First-principles data

Task: estimate the SOGGA11 result for tetragonal BaMoO$_{4}$ (+1.6% [100] uniaxial strain).
Answer: orientationally averaged electronic relative permittivity ε$_{r}$,∞ 3.280 and long-wavelength refractive index n$_{∞}$ averaged over polarisation directions 1.811

Task: estimate the PET-MAD-S 1.6 (machine-learned potential) result for Mg3ZnAg2 in P4/mmm.
Answer: elastic stiffness constant C$_{44}$ 56.47 GPa and Hill-averaged Poisson ratio 0.291